Calculated properties

F interstitial in amorphous In-Ga-Zn-O (In:Ga:Zn = 2:1:2), Fermi level at the conduction band minimum, against ½F2; HSE06 (remark: a learned potential made the glass; not checked against measurements); site-to-site variation (standard deviation) of ΔH_f for the defect with charge -1: 0.23 eV
Cl_O in amorphous In-Ga-Zn-O (In:Ga:Zn = 4:2:3), Fermi level at the conduction band minimum, against ½Cl2 and ½O2; HSE06 (relaxed in HSE06) (remark: a learned potential made the glass; not checked against measurements; some of its traps are shallow in r2SCAN, and may ionise in a larger cell); site-to-site variation (standard deviation) of ΔH_f for the defect with charge -1: 0.68 eV
O interstitial in amorphous In-Zn-O (In:Zn = 1:5), Fermi level at the conduction band minimum, against ½O2; HSE06 (relaxed in HSE06) (remark: a learned potential made the glass; not checked against measurements, and a related check on crystals missed); site-to-site variation (standard deviation) of ΔH_f for the defect with charge 0: 0.21 eV; site-to-site variation (standard deviation) of ΔH_f for the defect with charge -1: 0.35 eV; site-to-site variation (standard deviation) of ΔH_f for the defect with charge -2: 0.47 eV
oxygen vacancy in amorphous mixed In–Zn oxide, metal ratio In:Zn = 1:1, Fermi level at the conduction band minimum, against ½O2; HSE06 (remark: a learned potential made the glass; not checked against measurements; some of its traps are shallow in r2SCAN, and may ionise in a larger cell); site-to-site variation (standard deviation) of ΔH_f for the defect with charge 0: 0.36 eV
chlorine substituting for oxygen in amorphous InGaZnO₄ generated with a cooling rate of 270 K/ps, Fermi level at the conduction band minimum, against ½Cl2 and ½O2; HSE06 (relaxed in HSE06) (remark: a learned potential made the glass; not checked against measurements); site-to-site variation (standard deviation) of ΔH_f for the defect with charge +1: 0.74 eV
fluorine substituting for oxygen in amorphous indium gallium oxide with In:Ga = 1:5, Fermi level at the conduction band minimum, against ½F2 and ½O2; r2SCAN (remark: a learned potential made the glass; not checked against measurements; some of its traps are shallow in r2SCAN, and may ionise in a larger cell); site-to-site variation (standard deviation) of ΔH_f for the defect with charge -1: 0.35 eV
H interstitial in amorphous In-Ga-Zn-O (In:Ga:Zn = 5:1:3), Fermi level at the conduction band minimum, against ½H2; HISS (remark: a learned potential made the glass; not checked against measurements); site-to-site variation (standard deviation) of ΔH_f for the defect with charge +1: 0.28 eV; site-to-site standard deviation of the defect formation energy (q = -1, hydride only for q = -1): 0.25 eV
an O vacancy in amorphous In-Ga-Zn oxide (In:Ga:Zn = 3:1:1), Fermi level at the conduction band minimum, against ½O2; HSE06 (relaxed in HSE06) (remark: a learned potential made the glass; not checked against measurements); site-to-site variation (standard deviation) of ΔH_f for the defect with charge +2: 0.68 eV
N on O's site in amorphous In-Ga oxide (In:Ga = 1:1), Fermi level at the conduction band minimum, against ½N2 and ½O2; r2SCAN (remark: a learned potential made the glass; not checked against measurements, and a related check on crystals missed; a single hole may be bound too weakly); site-to-site variation (standard deviation) of ΔH_f for the defect with charge 0: 0.17 eV
an O vacancy in amorphous In-Zn oxide (In:Zn = 1:3), Fermi level at the conduction band minimum, against ½O2; DD-PBE0 (remark: a learned potential made the glass; not checked against measurements); site-to-site variation (standard deviation) of ΔH_f for the defect with charge +2: 0.63 eV
an O vacancy holding two H in amorphous In-Ga-Zn oxide (In:Ga:Zn = 2:1:1), Fermi level at the conduction band minimum, against ½O2 and ½H2; DD-PBE0 (remark: a learned potential made the glass; not checked against measurements); site-to-site variation (standard deviation) of ΔH_f for the defect with charge +2: 0.61 eV; site-to-site variation (standard deviation) of ΔH_f for the defect with charge 0: 0.39 eV
Cl interstitial in amorphous In-Ga-Zn-O (In:Ga:Zn = 1:3:2), Fermi level at the conduction band minimum, against ½Cl2; HISS (remark: a learned potential made the glass; not checked against measurements); site-to-site variation (standard deviation) of ΔH_f for the defect with charge -1: 0.39 eV
an O vacancy holding one H in amorphous Ga-Zn oxide (Ga:Zn = 1:5), Fermi level at the conduction band minimum, against ½O2 and ½H2; HSE06 (relaxed in HSE06) (remark: a learned potential made the glass; not checked against measurements); site-to-site variation (standard deviation) of ΔH_f for the defect with charge +1: 0.43 eV
Cl interstitial in amorphous In-Ga-Zn-O (In:Ga:Zn = 1:1:4), Fermi level at the conduction band minimum, against ½Cl2; HSE06 (remark: a learned potential made the glass; not checked against measurements); site-to-site variation (standard deviation) of ΔH_f for the defect with charge -1: 0.29 eV
H interstitial in amorphous In-Ga-Zn-O (In:Ga:Zn = 1:3:6), Fermi level at the conduction band minimum, against ½H2; DD-PBE0 (remark: a learned potential made the glass; not checked against measurements; some of its traps are shallow in r2SCAN, and may ionise in a larger cell); site-to-site variation (standard deviation) of ΔH_f for the defect with charge -1: 0.44 eV
interstitial F in amorphous In-Zn oxide (In:Zn = 5:1), Fermi level at the conduction band minimum, against ½F2; r2SCAN (remark: a learned potential made the glass; not checked against measurements); site-to-site variation (standard deviation) of ΔH_f for the defect with charge -1: 0.26 eV
Cl_O defect in amorphous Ga₂O₃, Fermi level at the conduction band minimum, against ½Cl2 and ½O2; r2SCAN (remark: a learned potential made the glass; not checked against measurements); site-to-site variation (standard deviation) of ΔH_f for the defect with charge +1: 0.52 eV; site-to-site variation (standard deviation) of ΔH_f for the defect with charge -1: 0.60 eV
Cl_O in amorphous In-Ga-Zn-O (In:Ga:Zn = 10:1:1), Fermi level at the conduction band minimum, against ½Cl2 and ½O2; HISS (remark: a learned potential made the glass; not checked against measurements; some sites trap no further electrons); site-to-site variation (standard deviation) of ΔH_f for the defect with charge +1: 0.72 eV
N_O in amorphous In-Ga-Zn-O (In:Ga:Zn = 1:2:1), Fermi level at the conduction band minimum, against ½N2 and ½O2; r2SCAN (remark: a learned potential made the glass; not checked against measurements, and a related check on crystals missed; a single hole may be bound too weakly); site-to-site variation (standard deviation) of ΔH_f for the defect with charge 0: 0.18 eV
an O vacancy holding two H in amorphous In-Ga-Zn oxide (In:Ga:Zn = 2:1:3), Fermi level at the conduction band minimum, against ½O2 and ½H2; HSE06 (remark: a learned potential made the glass; not checked against measurements); site-to-site variation (standard deviation) of ΔH_f for the defect with charge +2: 0.55 eV; site-to-site variation (standard deviation) of ΔH_f for the defect with charge 0: 0.49 eV
O-vacancy defect in amorphous In₂O₃, Fermi level at the conduction band minimum, against ½O2; HISS (remark: a learned potential made the glass; not checked against measurements); site-to-site variation (standard deviation) of ΔH_f for the defect with charge +2: 0.68 eV
H interstitial in amorphous Ga-Zn-O (Ga:Zn = 1:1), Fermi level at the conduction band minimum, against ½H2; HISS (remark: a learned potential made the glass; not checked against measurements); site-to-site variation (standard deviation) of ΔH_f for the defect with charge +1: 0.25 eV; site-to-site standard deviation of the defect formation energy (q = -1, hydride only for q = -1): 0.37 eV
V_O+H complex in a-InGaO with In:Ga = 2:1, Fermi level at the conduction band minimum, against ½O2 and ½H2; DD-PBE0 (remark: a learned potential made the glass; not checked against measurements; some of its traps are shallow in r2SCAN, and may ionise in a larger cell); site-to-site variation (standard deviation) of ΔH_f for the defect with charge -1: 0.48 eV
H interstitial in amorphous In-Ga-Zn-O (In:Ga:Zn = 3:2:1), Fermi level at the conduction band minimum, against ½H2; HSE06 (relaxed in HSE06) (remark: a learned potential made the glass; not checked against measurements; some of its traps are shallow in r2SCAN, and may ionise in a larger cell); site-to-site variation (standard deviation) of ΔH_f for the defect with charge -1: 0.45 eV
an O vacancy in amorphous In-Ga-Zn oxide (In:Ga:Zn = 1:4:1), Fermi level at the conduction band minimum, against ½O2; HSE06 (relaxed in HSE06) (remark: a learned potential made the glass; not checked against measurements); site-to-site variation (standard deviation) of ΔH_f for the defect with charge +2: 0.67 eV